Within r²SCAN, a pair made of a substitutional sodium impurity at the copper site and interstitial hydrogen in Cu2O (copper(I) oxide) in #224 (remark: Na_Cu–H_i(-1) is lower with its parts further apart; the host may rearrange around H_i(-1)) is found to have a pairing energy (> 0 is attractive) for (Na_Cu–H_i)[−1] formed from Na_Cu[0] + H_i[−1] of 0.14 eV.